Calculated properties

r²SCAN predicts that Mg2Ag5Zn (Pbam) has a nearest neighbours (Ag–Zn) of 2.77 Å and a nearest neighbours (Mg–Ag) of 2.84 Å.
r²SCAN predicts that monoclinic SrGa2O4 (P2_1) has a nearest neighbours (Ga–O) of 1.83 Å and a nearest neighbours (Sr–O) of 2.50 Å.